First-principles data

At the r²SCAN+rVV10 level, La$_8$SiAs$_3$Te$_4$ (R-3m) shows an average QTAIM atomic volume of La of 23.9 Å^3, an average QTAIM atomic volume of Si of 36.8 Å^3, an average QTAIM atomic volume of As of 36.1 Å^3 and an average QTAIM atomic volume of Te of 42.6 Å^3.
According to DFT-r2SCAN, Y8PSe4S3 (R-3m) has an average QTAIM atomic volume of Y of 15.7 Å^3, an average QTAIM atomic volume of P of 29.9 Å^3, an average QTAIM atomic volume of Se of 31.8 Å^3 and an average QTAIM atomic volume of S of 27.3 Å^3.